First-principles data

rev-vdW-DF2//r2SCAN+rVV10 predicts that the reaction N-H* + Ge2H6 → N-GeH2(GeH3)* + H2 on amorphous Si2N2O with surface coverages of 1.7 nm⁻² for NH2, 3.4 nm⁻² for OH and 3.4 nm⁻² for NH (A = 1.18 nm² per cell) (remark: not checked against measurements; its edge-sharing tetrahedra may be unusually reactive; one patch of a glass that a learned potential made; the slab has a lower form) has a final-state energy with products adsorbed, relative to reactants at infinite separation of 0.00 eV and a ΔE, separated reactants → separated products of -0.03 eV.
RPBE//rev-vdW-DF2 gives the loss of one N atom from adsorbed NHN to the Mo(110) surface, leaving NH* and N* (remark: not checked against measurements) a reaction energy with each species adsorbed separately of -2.16 eV.
RPBE//r2SCAN+rVV10 predicts that the etch step (*Si)2(*SiF)SiF + HF(g) → (*Si)2SiF2 + *SiHF (HF breaking the Si-Si dimer bond; doped with As; As in place of a subsurface Si, two bonds from the site) on F-terminated Si(100)-(2×1) (one F per dimer atom) (simulation cell of 1.18 nm²) (remark: not checked against measurements; a state is metallic, and so sensitive to the k-mesh; for very heavy doping, and the dopant's effect is uncertain by about 0.1 eV) has a product energy minus the sum of the isolated reactant energies of -0.81 eV.
RPBE//rev-vdW-DF2 gives the loss of one N atom from adsorbed NHN to the Ru(10-15) surface, leaving NH* and N* (remark: not checked against measurements) a reaction energy with each species adsorbed separately of -1.35 eV.
r2SCAN+rVV10 predicts that the reaction O-H* + O-Ru(EtCp)* → (O)2Ru* + EtCpH (later ligand exchange; following O-H* + Ru(EtCp)(dmpd) → O-Ru(EtCp)* + Hdmpd; the grafted Ru is bonded to one O and one OH of the surface; dmpd = 2,4-dimethylpentadienyl) on OH-covered a-SiO2 with 4.1 OH nm⁻² (A = 1.45 nm² per surface cell) (remark: not checked against measurements; one patch of a glass that a learned potential made) has an E_rxn to the isolated products, best site sampled of 3.94 eV.
rev-vdW-DF2 predicts that the reaction NO* → N* + O* on Si-terminated Mo3Si(110) (remark: not checked against measurements) has a reaction energy with each species adsorbed separately of -2.05 eV.
rev-vdW-DF2 gives the splitting of surface-bound Ta(NH)F5 into surface-bound TaF5 and NH on the nitrogen-terminated (10-11) face of the epsilon phase of TaN (remark: this method puts whole depositions too far uphill) a reaction energy with each species adsorbed separately of -0.58 eV.
optB88-vdW//rev-vdW-DF2 gives the reaction SiHCl* → SiCl* + H* on Ni(111) (remark: not checked against measurements) a reaction energy with each species adsorbed separately of -0.62 eV.
r2SCAN+rVV10 gives the etch step *TiBr2 + *Br → TiBr3(g) (the Ti is an adatom, and takes Br from the terrace) on Ti(0001) whose terrace holds 0.8 Br atoms per nm² (surface area of 1.19 nm² per cell) (remark: not checked against measurements; other bonds change too; r2SCAN+rVV10's magnetism here may be an artefact; the open-shell product is less sure) an overall reaction energy to the desorbed products of 5.24 eV, an E_des of the gaseous product of 5.09 eV and an energy cost of releasing the gaseous product from its lowest adsorbed form found of 4.91 eV.
RPBE//rev-vdW-DF2 predicts that the step ScCl* + H* → Sc* + HCl* on the Al/Sc-terminated Al3Sc(111) surface (remark: this method puts whole depositions too far uphill) has a reaction energy with each species adsorbed separately of 2.67 eV.
rev-vdW-DF2//r2SCAN+rVV10 predicts that the etch step *NH2 + *NH → *N + NH3(g) (NH3 forming from NH2 and a neighbouring NH; once the site has reacted with 3 HCl) on adsorbate-free AlN(10-10) (surface area of 0.93 nm² per cell) (remark: not checked against measurements; the initial surface may have a lower form) has an overall reaction energy to the desorbed products of 4.11 eV and a ΔE_r for forming the adsorbed products, before they desorb of 2.67 eV.
rev-vdW-DF2//r2SCAN+rVV10 gives the reaction Hf(NMe2)4 → C8H23HfN4* + H* (by C-H scission; Hf(NMe2)4 = tetrakis(dimethylamido)hafnium) at a full inhibitor layer of methanethiol (bound by MeSH → CH3S* + ½ H2; 6.1 per nm²) on bare Cu(111) (1.48 nm² cell) (remark: not checked against measurements; other bonds change too; the inhibitors move aside, over an unknown barrier) a final-state energy with products adsorbed, relative to reactants at infinite separation of 0.35 eV.
HSE06-D3(BJ)//r2SCAN+rVV10 gives the etch step *SnF + *O + HF(g) + H2O(g) → *SnF-F + *O-H + H2O(g) (HF splitting its H-F bond over SnF and O, with H2O as the proton's relay) on F-terminated rutile SnO2(110) with terminal and bridging fluorine densities of 4.7 and 4.7 nm⁻², respectively (surface area of 1.29 nm² per cell) (remark: not checked against measurements; other bonds change too; sensitive to the slab's thickness) an E_rxn at the best site found, isolated reactants to isolated products of 1.28 eV.
r2SCAN+rVV10//rev-vdW-DF2 predicts that AlHCl* dissociation to AlH* + Cl* on the NiAl(110) surface exposing both Al and Ni (remark: this method puts whole depositions too far uphill) has a reaction energy with each species adsorbed separately of 0.65 eV.
optB88-vdW//rev-vdW-DF2 predicts that Ru(CH3)Cl(CO)3(a) → RuCl(CO)3(a) + CH3(a) at the Al-terminated RuAl(100) surface (remark: this method puts whole depositions too far uphill) has a reaction energy with each species adsorbed separately of -0.85 eV.
r2SCAN+rVV10//rev-vdW-DF2 predicts that the surface reaction CHCHC(CHC)CHCH(ads) + O(ads) → CHCHC(CHC)CHC(ads) + OH(ads) on Co(0001) (remark: not checked against measurements; its magnetic state may differ from rev-vdW-DF2's) has a reaction energy with each species adsorbed separately of 0.23 eV.